crystal	system	method	remark	log10 of the forward rate constant in s⁻¹ at 200 °C, per site at unit coverages	log10 of the forward rate constant in s⁻¹ at 300 °C, per site at unit coverages	log10 of the forward rate constant in s⁻¹ at 400 °C, per site at unit coverages	300 °C reverse rate constant per site at unit coverages, log10(k/s⁻¹)
the reaction H2O* + O* → 2 OH* on Si-terminated TaSi2(10-12) precovered with 11.8 O per nm²	1.53 nm² cell	harmonic transition-state theory on rev-vdW-DF2	this method missed its lab check on clean surfaces' barriers; the surface itself rearranges; the layer rearranges into a lower form than its reference; the layer has a lower arrangement that the search missed; the barrier may be too low, as DFT didn't follow the whole path	8.3	9.0	9.5	-8.1